{"formula": "GaCuKF6", "sg": "P21/c", "case": "temp. 300 K", "xc": "DFT (r2SCAN)", "lattice thermal conductivity κL in the a direction [W/(m·K)]": 1.3, "lattice thermal conductivity κl in the b direction [W/(m·K)]": 1.0, "κ_lat (c axis) [W/(m·K)]": 1.0}
{"formula": "BiMgSr2Sb", "sg": "Cmc21", "case": "temp. 600 K", "xc": "r2SCAN+rVV10", "lattice thermal conductivity κL in the a direction [W/(m·K)]": 1.2, "lattice thermal conductivity κl in the b direction [W/(m·K)]": 0.73, "κ_lat (c axis) [W/(m·K)]": 0.84}